Within HSE06, the (As_N–Be_Ga) defect complex in α-gallium(III) nitride (charge 0, spin 1/2, about Cs symmetry, nucleus: Be with 3 N at 1.73 Å and 1 As at 2.28 Å, part of the defect, 2.28 Å from the atom with the most spin) is found to have a p-projected spin magnetization within the atom's PAW sphere of 0.022 electrons.